Computed values

* MgSnF6 in R-3, (11-20) surface, ending in half a plane of F over half a plane of F and F, from the bulk band edges: HSE06 VBM depth below vacuum 12.69 eV
* SnSi$_{2}$O$_{6}$ in C2/c, no. 15, (100) surface plane, O termination above Sn, from the bulk band edges: HSE06 VBM depth below vacuum 9.44 eV
* tetragonal ordered CdTe0.25Se0.25S0.5(110) in I-42m, terminated by Cd over 2 S, from the bulk band edges: HSE06 VBM depth below vacuum 6.06 eV
* BaCrO4 in Pnma, (100) surface, ending in BaO over O, from the bulk band edges: HSE06 VBM depth below vacuum 6.80 eV
* triclinic C15H16AgN3O3S(110) in P-1, terminated by 2 H (out of C2H5S) over half a plane of C, C2H3S (out of C2H5S) and C3H, from the bulk band edges: HSE06 VBM depth below vacuum 5.60 eV
* La$_{2}$Zn$_{2}$SbAsO$_{2}$ in P4mm, no. 99, (100) surface plane, LaZnSbO termination above LaZnAsO, from the bulk band edges: HSE06 VBM depth below vacuum 3.88 eV
* Si$_{2}$BP in I$\bar{4}$2d, no. 122, (112) surface plane, Si termination above Si and BP, from the bulk band edges: r²SCAN VBM depth below vacuum 5.32 eV
* GaAl$_{3}$As$_{4}$ in P$\bar{4}$3m, no. 215, (110) surface plane, GaAlAs$_{2}$ termination above Al$_{2}$As$_{2}$, from the bulk band edges: HSE06 VBM depth below vacuum 5.72 eV
* PuBr3-type dysprosium trichloride, (021) surface plane, Cl termination above Dy, from the bulk band edges: r2SCAN+rVV10 (remark: 4f levels left out) VBM depth below vacuum 8.04 eV
* BaO$_{3}$ in Aea2, no. 41, (011) surface plane, half a layer of O termination above Ba, from the bulk band edges: r²SCAN VBM depth below vacuum 3.92 eV
* CdZnTeSe in Cc, no. 9, (001) surface plane, Cd (out of CdZn) termination above TeSe, from the bulk band edges: r2SCAN+rVV10 VBM depth below vacuum 5.29 eV
* NaMnF4 in P21/c, (10-1) surface, ending in F over F and NaMn, from the bulk band edges: r2SCAN+U VBM depth below vacuum 7.57 eV
* half-Heusler ThPtSn, (111) surface plane, Sn termination above Pt, from the bulk band edges: r²SCAN VBM depth below vacuum 4.75 eV
* ZnGeN2 in P21/c, (010) surface, ending in ZnGeN2 over ZnGeN2, from the bulk band edges: r²SCAN VBM depth below vacuum 6.10 eV
* pyrite-type magnesium ditelluride, (110) surface plane, Te termination above Mg (out of Mg$_{2}$Te$_{2}$) and Te, from the bulk band edges: HSE06 VBM depth below vacuum 5.73 eV
* Sr$_{2}$InAlS$_{5}$ in Cmc2$_{1}$, no. 36, (010) surface plane, InS termination above S, from the bulk band edges: r²SCAN VBM depth below vacuum 6.22 eV